First-principles data

Compound  Space group  System  Method  Result  experiment
WMoO6  P4/nmm  at 2.5 GPa  r2SCAN  lattice constant a 5.278 Å; lattice constant c 7.941 Å; density 5.641 g/cm³; mean distance to the nearest neighbour 1.808 Å; shortest distance from Mo to its first shell of neighbours 1.720 Å; longest distance from Mo to its first shell of neighbours 1.885 Å  -
SnSSe  P-3m1  -1.6% biaxial strain in the (0001) plane  PBE+D3(BJ)  lattice constant a 3.695 Å; lattice constant c 11.99 Å; density 5.381 g/cm³; mean distance to the nearest neighbour 2.625 Å; shortest distance from Se to its first shell of neighbours 2.688 Å; longest distance from Se to its first shell of neighbours 2.688 Å  unstrained SnSSe (CdI2 type (C6), P-3m1): a = 3.723 Å
ZrTiSn2S8  C2/m  -2.4% biaxial strain in the (001) plane  r2SCAN  lattice constant a 12.20 Å; lattice constant b 7.159 Å; lattice constant c 7.181 Å; density 3.966 g/cm³; mean distance to the nearest neighbour 2.485 Å; shortest distance from Sn to its first shell of neighbours 2.519 Å  -
SrSc2PbO6  P4/mmm  at 3 GPa  PBEsol  lattice constant a 4.048 Å; lattice constant c 8.121 Å; density 5.999 g/cm³; mean distance to the nearest neighbour 2.188 Å  -
Pb3F5I  Cmc21  -  r2SCAN  lattice constant a 4.341 Å; lattice constant b 7.441 Å; lattice constant c 22.61 Å; density 7.672 g/cm³; mean distance to the nearest neighbour 2.491 Å; shortest distance from Pb to its first shell of neighbours 2.315 Å  -
TaMo  Cmmm  -0.8% biaxial strain in the (001) plane  PBE  lattice constant a 3.207 Å; lattice constant b 4.633 Å; lattice constant c 4.513 Å; density 13.71 g/cm³; mean distance to the nearest neighbour 2.769 Å; shortest distance from Mo to its first shell of neighbours 2.769 Å  -
Cu2InScO4  P-31m  +3% uniaxial strain along [0001]  PBE  lattice constant a 5.666 Å; lattice constant c 11.93 Å; density 5.269 g/cm³; mean distance to the nearest neighbour 1.957 Å; shortest distance from O to its first shell of neighbours 1.879 Å; longest distance from O to its first shell of neighbours 1.885 Å  -
CoAsP  Pbca  -  PBE  lattice constant a 5.713 Å; lattice constant b 5.735 Å; lattice constant c 10.45 Å  -
WReS4  -  two-dimensional (2D) nanosheet, -1% uniaxial strain along a shortest lattice vector  r2SCAN  lattice constant a 3.204 Å; lattice constant b 5.533 Å; mean distance to the nearest neighbour 2.389 Å; height between the outermost atoms 3.173 Å; shortest distance from Re to its first shell of neighbours 2.372 Å; longest distance from Re to its first shell of neighbours 2.408 Å  -
Hf2V  P-3m1  at 1 GPa  PBE  lattice constant a 3.141 Å; lattice constant c 13.80 Å; density 11.48 g/cm³; mean distance to the nearest neighbour 2.804 Å  -
ZrNb5  P2/m  +0.75% uniaxial strain along [010]  PBE  lattice constant a 2.931 Å; lattice constant b 4.703 Å; lattice constant c 8.186 Å; density 8.179 g/cm³; mean distance to the nearest neighbour 2.834 Å; shortest distance from Zr to its first shell of neighbours 2.931 Å  -
Sr3HfTi2O9  P4/mmm  at 16 GPa  PBE  lattice constant a 3.919 Å; lattice constant c 11.66 Å; density 6.317 g/cm³; mean distance to the nearest neighbour 2.087 Å; shortest distance from O to its first shell of neighbours 1.885 Å; longest distance from O to its first shell of neighbours 2.047 Å  -
SnSi4Ge5  I-4m2  -1% uniaxial strain along [001]  PBEsol  lattice constant a 4.006 Å; lattice constant c 27.97 Å; density 4.397 g/cm³; mean distance to the nearest neighbour 2.426 Å; shortest distance from Ge to its first shell of neighbours 2.403 Å; longest distance from Ge to its first shell of neighbours 2.577 Å  -
VCo2NiSi2  Pmn21  -  PBE  lattice constant a 3.631 Å; lattice constant b 5.661 Å; lattice constant c 6.822 Å; density 6.719 g/cm³; mean distance to the nearest neighbour 2.319 Å  -
Pb2SSe  R-3m  at 2 GPa  PBE  lattice constant a 4.263 Å; lattice constant c 20.88 Å; density 7.965 g/cm³; mean distance to the nearest neighbour 2.995 Å; mean distance from the Pb site to its 6 nearest neighbours 3.015 Å  -
Ca2HfSnTe6  P-3m1  at 3 GPa  PBE  lattice constant a 7.775 Å; lattice constant c 5.742 Å; density 6.314 g/cm³; mean distance to the nearest neighbour 3.014 Å; mean distance from the Ca site to its 12 nearest neighbours 3.677 Å  -
W2S3Se  P-3m1  -1.2% biaxial strain in the (0001) plane  PBE+D3(BJ)  lattice constant a 3.146 Å; lattice constant c 24.72 Å; density 8.509 g/cm³; mean distance to the nearest neighbour 2.422 Å; shortest distance from Se to its first shell of neighbours 2.519 Å; longest distance from Se to its first shell of neighbours 2.519 Å  -
YScGaN3  Imm2  -  r2SCAN  lattice constant a 3.204 Å; lattice constant b 4.691 Å; lattice constant c 9.544 Å; density 5.686 g/cm³; mean distance to the nearest neighbour 2.199 Å  -
V3Te2Se  P-6m2  -  PBEsol  lattice constant a 3.514 Å; lattice constant c 10.45 Å; density 7.234 g/cm³; mean distance to the nearest neighbour 2.605 Å  -
Ti2Nb3CrN6  P3m1  +2% uniaxial strain along [11-20]  PBEsol  lattice constant a 3.026 Å; lattice constant c 14.71 Å; density 7.183 g/cm³; mean distance to the nearest neighbour 2.113 Å; shortest distance from Cr to its first shell of neighbours 2.054 Å; longest distance from Cr to its first shell of neighbours 2.084 Å  -
LiAsBr4  C2/m  -  PBE+D3(BJ)  lattice constant a 12.63 Å; lattice constant b 3.798 Å; lattice constant c 6.636 Å; density 4.236 g/cm³; mean distance to the nearest neighbour 2.658 Å; β of the conventional cell 98.63 °  -
Ir2B3  C2/m  -1.5% uniaxial strain along [001]  r2SCAN  lattice constant a 10.47 Å; lattice constant b 3.188 Å; lattice constant c 6.050 Å; density 13.71 g/cm³; mean distance to the nearest neighbour 2.014 Å; shortest distance from B to its first shell of neighbours 1.835 Å  -
CdSnO2  P4/nmm  at 1.5 GPa  r²SCAN+D3(BJ)  lattice constant a 3.991 Å; lattice constant c 7.719 Å; density 7.108 g/cm³; mean distance to the nearest neighbour 2.220 Å; shortest distance from Cd to its first shell of neighbours 2.204 Å; longest distance from Cd to its first shell of neighbours 2.204 Å  -
AlB7N8  P-6m2  at 3 GPa  r²SCAN+D3(BJ)  lattice constant a 2.594 Å; lattice constant c 25.15 Å; density 2.432 g/cm³; mean distance to the nearest neighbour 1.498 Å; shortest distance from Al to its first shell of neighbours 1.498 Å; longest distance from Al to its first shell of neighbours 1.498 Å  -
Ba4Ni6WO16  I-4m2  -  PBE+U  lattice constant a 9.885 Å; lattice constant c 10.06 Å  -
Ba3Co2Si4O14  C2  -  PBE+U  lattice constant a 14.87 Å; lattice constant b 8.035 Å; lattice constant c 5.318 Å; β of the conventional cell 93.80 °  -
ScIn2AlO6  Cm  +2% biaxial strain in the (010) plane  LDA  lattice constant a 11.70 Å; lattice constant b 3.067 Å; lattice constant c 6.745 Å; density 5.637 g/cm³; mean distance to the nearest neighbour 1.985 Å; shortest distance from Sc to its first shell of neighbours 1.944 Å  -
Zn2PBr  R3m  -1% biaxial strain in the (0001) plane  PBE+D3(BJ)  lattice constant a 3.945 Å; lattice constant c 20.45 Å; density 4.366 g/cm³; mean distance to the nearest neighbour 2.352 Å; shortest distance from Br to its first shell of neighbours 2.628 Å; longest distance from Br to its first shell of neighbours 2.628 Å  -
Ta2O5  Pmm2  +2% biaxial strain in the (001) plane  PBEsol  lattice constant a 3.911 Å; lattice constant b 7.456 Å; lattice constant c 6.118 Å; density 8.227 g/cm³; mean distance to the nearest neighbour 1.953 Å; shortest distance from Ta to its first shell of neighbours 1.928 Å  unstrained Ta2O5 (tantite): density = 8.45 g/cm³ (calculated from X-ray cell)
CoFe  R-3m  -  PBEsol  lattice constant a 2.480 Å; lattice constant c 12.10 Å; density 8.871 g/cm³; mean distance to the nearest neighbour 2.473 Å  CoFe (wairauite, Pm-3m): density = 8.23 g/cm³ (calculated from X-ray cell)
RbNiGaF6  Imma  -  PBE+U  lattice constant a 7.253 Å; lattice constant b 7.388 Å; lattice constant c 10.33 Å  -
Hf4ZrW3C8  Cm  -1.2% biaxial strain in the (001) plane  PBEsol  lattice constant a 20.58 Å; lattice constant b 3.147 Å; lattice constant c 5.586 Å; density 13.39 g/cm³; mean distance to the nearest neighbour 2.198 Å; shortest distance from W to its first shell of neighbours 2.123 Å  -